Computed values

hexagonal Ba2AgAuSb2 (P-6m2), Ge_Sb (next to 3 Ag), on 1 of 8 sublattice sites; MVS; near-Fermi-level density of states (DOS, window half-width ≈ 0.4 eV) 0.194 states/eV per atom
IrCuAl2 (Cmme), neutral Al-on-Ir antisite, 32-atom cell; HSE06; near-Fermi-level density of states (DOS, window half-width ≈ 0.4 eV) 0.176 states/eV per atom
TiCoPtAl (I-4m2), neutral Pt vacancy, 32-atom cell; AM05; near-Fermi-level density of states (DOS, window half-width ≈ 0.4 eV) 0.500 states/eV per atom
Ca2MgPt4Si3 (P-4m2), neutral Si-on-Pt antisite (site 2 of 3), 30-atom cell; MS-B86bl; near-Fermi-level density of states (DOS, window half-width ≈ 0.4 eV) 0.456 states/eV per atom
tetragonal FeGa4Al (I4/mcm), Ge_Al, on 1 of 4 sublattice sites; HSE06; near-Fermi-level density of states (DOS, window half-width ≈ 0.4 eV) 0.311 states/eV per atom; spin polarization P close to the Fermi level -18.64 %; net spin magnetic moment per cell 7.958 μB; maximum local spin moment 2.602 μB
delafossite RhPdO2; HSE06; near-Fermi-level density of states (DOS, window half-width ≈ 0.4 eV) 0.099 states/eV per atom
ScTiSnN (P63mc), neutral Ti-on-Sn antisite, 32-atom cell; OFR2; near-Fermi-level density of states (DOS, window half-width ≈ 0.4 eV) 0.567 states/eV per atom
211 MAX phase Ta2AlC, Mn_Ta, on 1 of 16 sublattice sites; HSE06; near-Fermi-level density of states (DOS, window half-width ≈ 0.4 eV) 0.246 states/eV per atom; spin polarization P close to the Fermi level 3.94 %; net spin magnetic moment per cell 3.827 μB; maximum local spin moment 3.802 μB